{"formula": "MoSc2O6", "sg": "P42/mnm, No. 136", "case": "neutral missing Sc atom, 36-atom simulation cell", "xc": "PBEsol", "net spin moment of the cell [μB]": 1.004, "largest spin moment on one atom [μB]": 0.834}